First-principles data

With r²SCAN+rVV10, we obtain for a substrate-free (0001) slab of 4 cation planes cut from hexagonal La₂O₃ (space group P-3m1) (Miller-indexed on a 3.9 × 3.9 × 6.1 Å cell, 2×2 surface supercell, 1 × (1 O → 2 Cl) on each face per 53 Å² cell) (remark: not checked against measurements; the film left that phase as it relaxed, and what it became depends on the search) an average bond distance in metal layer 1 counting inward from the surface (mean of top and bottom) of 2.488 Å and an average bond distance in metal layer 2 counting inward from the surface (mean of top and bottom) of 2.430 Å.
With r²SCAN+rVV10, we obtain for a free-standing ZrO₂ slab (parent phase: antipolar orthorhombic Pbca, orientation: (210), cation layers: 8) (orientation given for a 10.1 × 5.3 × 5.1 Å bulk cell, each surface carrying 6 adsorbed H₂O per 74 Å²) (remark: not checked against measurements) an average bond distance in metal layer 1 counting inward from the surface (mean of top and bottom) of 2.149 Å, an average bond distance in metal layer 2 counting inward from the surface (mean of top and bottom) of 2.148 Å, an average bond distance in metal layer 3 counting inward from the surface (mean of top and bottom) of 2.151 Å and an average bond distance in metal layer 4 counting inward from the surface (mean of top and bottom) of 2.151 Å.